hybrid DFT (HSE06) run on LiNbO3-type ZnSnO3 (space group R3c) finished: electronic dielectric constant = 4.03, lowest optical phonon frequency at Γ = 109 cm^-1, highest zone-centre phonon wavenumber with the longitudinal-optical (LO) correction = 718 cm^-1
r2SCAN+U run on CdAu₂O₄ (space group I4₁/a) finished: net spin moment = 0.00 μB/atom